Calculated properties

compound & space group & system & functional & remark & result & lab value \\
\hline
La$_2$RuSi & No. 160 & neutral boron in an interstitial position (B$_{i}$), cell size N$_{atoms}$ = 28 & HSE06 hybrid DFT & doubtful: the average over energy may be far from the value at the Fermi level itself, and can even change the other way & average DOS within approximately ±0.4 eV of the Fermi level 0.724 states/eV per atom & - \\
awaruite (Ni$_3$Fe) & - & - & rMS-RPBEl & - & average DOS within approximately ±0.4 eV of the Fermi level 0.702 states/eV per atom; spin polarization near the Fermi level -59.16 %; maximum site-projected spin moment 3.065 μB & ordered moment 2.97 μB (Cu3Au type (L1_2), for Fe, 298 K, neutron diffraction and magnetization) \\